First-principles data

| formula | symmetry | system | functional | remark | result |
|---|---|---|---|---|---|
| zinc blende GeSi | - | Cu incorporated on the Ge sublattice, ordered model, charge -1, no free-carrier scattering | HSE06 (partly with r²SCAN force constants) + T-matrix and Boltzmann transport | the same calculation in r2SCAN missed its lab check on dopants that give free carriers; rough, as its electronic state depends on the k-points; the real, disordered material conducts heat much less well; the force constants are rough | critical defect concentration for a 10% drop in κ<sub>L</sub> at 300 K 5.5e+17 per cm³; critical defect concentration for a 50% drop in κ<sub>L</sub> at 300 K 1.4e+19 per cm³ |
| Ag | Fm-3m | interstitial F, most stable site, F next to 6 Ag | r2SCAN | rough, from a coarse k-mesh | V<sub>rel</sub> 14.6 Å3 |
| layered hexagonal (held flat) GaN with Sb on 4.17% of the cation sites | - | stress-free, one quasi-random Ga46Sb2N48 cell | LDA | not checked against measurements | a-axis lattice constant 3.285 Å; unit-cell edge c 4.818 Å |
| atomic N adsorbed on bare cubic TaN(100), distorted | - | coverage 0.65 per nm² | r²SCAN+rVV10 | this method missed its lab check; the thin slab distorts; the surface is metastable, as it has a lower form; a bond of the surface opens | E<sub>ad</sub> (negative values indicate attraction to the surface) -5.01 eV; adsorption energy E<sub>ads</sub>, with ½ E(N<sub>2</sub>) as the adsorbate reference -0.22 eV |
| HiPr-amd adsorbed on Co/Si-terminated CoSi(100) | - | HiPr-amd: N,N'-diisopropylacetamidine | RPBE//rev-vdW-DF2 | the same calculation in rev-vdW-DF2 missed its lab check | adsorption energy, with more negative values meaning stronger binding 0.15 eV; formation energy taking CH<sub>4</sub>(g), NH<sub>3</sub>(g) and H<sub>2</sub>(g) as reference states 8.40 eV |
| amorphous In-Ga-Zn-O (In:Ga:Zn = 4:1:1) | - | In atom (bonded to 6 O; 3.58 Å from the defect) at interstitial H (charge -1; as H on metal; nearest metals In at 1.9 Å, In at 2.0 Å, Ga at 2.8 Å, In at 3.0 Å and In at 3.1 Å) | LAK on r²SCAN geometries | such values missed their lab check, which had only other elements; a learned potential made the glass; usually not the lowest form at this charge | ¹¹⁵In NMR quadrupolar coupling parameter C_Q 77 MHz |
| Cu | Fm-3m | cleavage through a sheet of Cd on Cu sites in the (111) plane, 4.52 Cd per nm² or 1 per 4 primitive cells of the plane, neutral cell, cut between atomic planes 2.06 Å apart | r2SCAN | not checked against measurements | change in rigid work of separation per Cd atom relative to the pure crystal -0.66 eV; maximum traction under rigid separation 18.9 GPa; relative change in maximum cleavage stress compared with the pristine crystal -15.0 % |
| reaction Ni(tmeda)Cl* → Ni(tmeda)* + Cl* on Si-terminated NiSi2(111) | - | tmeda: tetramethylethylenediamine | RPBE//rev-vdW-DF2 | this method puts whole depositions too far uphill | reaction energy with each species adsorbed separately -0.53 eV |
| the reaction cyclo[C(CF3)CHC(CF3)OSiHO]* → cyclo[C(CF3)CHC(CF3)OSiO]* + H* on Rh(111) | - | - | rev-vdW-DF2 | - | Si-H bond length in the transition state (breaking bond) 2.12 Å; TS imaginary mode frequency with a frozen slab (absolute value) 310 cm⁻¹; total net Bader charge of the adsorbed species in the TS geometry 0.31 e; ZPE difference between transition state and initial state -0.07 eV |
| amorphous HfO2 with 6.7 OH per nm² | - | reaction OH* + BuSH → SBu* + H2O (BuSH = butanethiol), 1.19 nm² cell | HSE06-D3(BJ)//r²SCAN+rVV10 | r2SCAN+rVV10 missed its lab check on barriers; a lower path may exist; one patch of a glass that a learned potential made | E<sub>a</sub> from the adsorbed state 0.51 eV; saddle-point energy relative to the isolated reactants -0.75 eV |
| clean TiN(100) | - | pyridine adsorbed, 1.16 nm² cell, gas at 10 Pa | transition-state theory on rev-vdW-DF2//r²SCAN+rVV10 | not checked against measurements | common logarithm of the fraction of sites occupied by the intact molecule at equilibrium at 250 °C, disregarding reactions -5.1 |
| aqueous cleavage of the Si-O bond of Si(OH)2-O in the ring Si(OH)2O(SiH2O)4 (a cluster model of SiO2) by water | - | 3 further explicit waters, in pure water, associative path | PBE0-D3(BJ)/SMD//B3LYP-D4 | this method missed its lab check | Gibbs energy of activation at 25 °C taken as the largest increase from the reactants or any preceding minimum 77.6 kJ/mol; log10 of the Eyring rate constant per bond (s⁻¹) in pure water at 25 °C -0.8 |
| the aqueous equilibrium [Zr(OH)4(H2O)2] + NCS⁻ + H⁺ ⇌ [Zr(NCS)(OH)3(H2O)2] + H2O | - | ligand, in any protonation state: thiocyanate | PBE0-D3(BJ)/SMD//B3LYP-D4 with no outer waters and a literature proton hydration energy | not checked against measurements, and ωB97M-V/SMD's mean absolute error on binding constants is 8.1 log units | log_10 K (25 °C) 11.7 |
| BN | F-43m | F in an interstitial position, charge -1, no free-carrier scattering, 1e20 defects/cm³ | PBEsol (partly with r²SCAN force constants) + T-matrix and Boltzmann transport | the same calculation in r2SCAN missed its lab check on dopants that give free carriers; the defect's scattering is probably a little low | suppression of the phonon thermal conductivity at 300 K 58 %; 300 K thermal resistivity rise due to defects 1.6 m K/kW |
| gaseous MoBr2(CO)2⁺ | - | doublet, cation of: dibromodicarbonylmolybdenum | ωB97M-V//ωB97X-D3(BJ) | - | electronic energy difference E(quartet) − E(doublet) 0.29 eV |
| low-density amorphous structure of InGaZnO<sub>4</sub> at 5.53 grams per cubic centimetre | - | In atom (with a share of the trapped electrons; neighbours O at 2.16, 2.22, 2.23 and 2.26 Å; nearest metal Zn at 2.95 Å; 2.74 Å from the defect) at interstitial H (charge -1; as a hydroxyl; nearest metals In at 2.6 Å, In at 2.7 Å, In at 2.9 Å, Ga at 3.1 Å and In at 3.3 Å) | HSE06 on r²SCAN geometries | such values missed their lab check, which had only other elements; a learned potential made the glass; metals trap two of the electrons, and in HSE06 such forms are almost never as stable as charge +1 | ¹¹⁵In NMR quadrupolar coupling parameter C_Q 157 MHz; quadrupole asymmetry parameter η 0.57 |
| gas-phase reaction WF6 + SiH3NHSiH3 → W(N(SiH3)2)F5 + HF | - | second reactant: a molecular model of an imide bridge; surface modeled: silicon nitride | CCSD(T)//ωB97X-D3(BJ) | not checked against measurements | molar reaction enthalpy Δ<sub>r</sub>H at T = 298 K 27.9 kJ/mol |
| S substituting for Al at the coincidence interface of Al-terminated θ-CuAl2(001) with Ti(0001) | - | one solute atom per 1.08 nm², matched at 3:15 surface cells, rotated by 15°, Ti strained by 0.1% and -3.6% | r2SCAN | not checked against measurements; an idealized interface, with no sites tried inside the Ti; the partner has distorted; a lower, rearranged form isn't counted; the host has moments that may be an artifact; the interface was relaxed in a higher electronic state; the solute relaxes over 1 Å off that site | segregation energy at the most stable site, relative to a substitutional site in bulk CuAl<sub>2</sub> (negative = favorable segregation) -1.77 eV |
| N(CH<sub>3</sub>)<sub>4</sub>⁺-assisted Si–Ge cleavage by aqueous OH⁻ in the Si(GeH<sub>3</sub>)(OH)<sub>2</sub>-GeH<sub>3</sub> model of SiGe | - | 3 further explicit waters, etchant at 1 mol/L, its parts already together, associative path | r²SCAN-D4/SMD//B3LYP-D4 | this method missed its lab check; ωB97M-V's barriers for Ge and SiGe are far above those from measured etch rates | Gibbs energy of activation at 25 °C taken as the largest increase from the reactants or any preceding minimum 52.5 kJ/mol; log10 of the per-bond transition state theory rate in s⁻¹ at 25 °C with 1 M preformed etchant complex 3.6 |
| amorphous In-Ga-Zn-O (In:Ga:Zn = 4:2:3) | - | In atom (with a share of the trapped electrons; neighbours O at 2.12, 2.23 and 2.30 Å; nearest metal In at 2.99 Å; 3.58 Å from the defect) at an O vacancy holding one H (charge -1; as H on metal; the missing O was bonded to 1 In, 1 Ga and 2 Zn; nearest metals Ga at 1.7 Å, Zn at 2.1 Å, In at 2.5 Å, Zn at 2.9 Å and Zn at 3.5 Å) | LAK ΔSCF on r²SCAN geometries | not checked against measurements; a learned potential made the glass; it may ionize in a larger cell; metals trap two of the electrons, and in HSE06 such forms are almost never as stable as charge +1; without the cell's charged background, about 0.2 eV higher per unit of positive charge | In 3d BE shift vs. mean In BE of the defect-free film -0.23 eV |
| Cu<sub>2</sub>O(100) surface bearing 5.6 bridging OH groups per nm², representing the native oxide of copper | - | reaction [C2H5O]* + Hf(NMe2)4 → NMe2* + [C2H5O]Hf(NMe2)3 (Hf(NMe2)4 = tetrakis(dimethylamido)hafnium) at a full inhibitor layer of ethanol (bound by EtOH + OH* → C2H5O* + H2O; 5.6 per nm²), less one molecule per cell,, 1.43 nm² cell | rev-vdW-DF2//r²SCAN+rVV10 | not checked against measurements; in the adsorbed product the ligand only bridges to the surface; other bonds change too | ΔE<sub>rxn</sub> (separated reactants → adsorbed products) 1.30 eV |
| the reaction Al(C2H5)(Cp)* → Al(C2H5)* + (Cp)* on Al/Co-terminated CoAl(110) | - | - | rev-vdW-DF2 | this method puts whole depositions too far uphill | reaction energy with each species adsorbed separately 0.17 eV |
| dissociation of SiCl<sub>2</sub>N(C(CH<sub>3</sub>)(NCH(CH<sub>3</sub>)<sub>2</sub>))(CH(CH<sub>3</sub>)<sub>2</sub>)* into SiClN(C(CH<sub>3</sub>)(NCH(CH<sub>3</sub>)<sub>2</sub>))(CH(CH<sub>3</sub>)<sub>2</sub>)* and Cl* on Ni-terminated δ-Ni<sub>2</sub>Si(100) (b < a < c setting) | - | - | rev-vdW-DF2 | not checked against measurements | reaction energy with each species adsorbed separately -0.48 eV |
| Nb in place of Ga at the 180° domain wall on (10-10) in wurtzite GaN | - | the zigzag inversion boundary IDB*, charge +2, one defect per 99 Å² of wall, wall moving held flat | LDA on r²SCAN+rVV10 geometries | not checked against measurements; uncorrected for its images' field, which can attract the wall | E<sub>b</sub> (wall step through the defect, easier direction) 2.690 eV; migration barrier for the domain-wall step through the defect, harder direction 2.862 eV; overall activation energy for the domain wall to cross the defect, easier direction 3.662 eV; overall DW propagation barrier across the defect site (harder direction) 3.707 eV |